| Crystal | Symmetry | Functional | Calculated electronic band gap [eV] |
|---|---|---|---|
| rhombohedral Au3 Cu1 Sn3 | R-3 | HSE | 0.0 |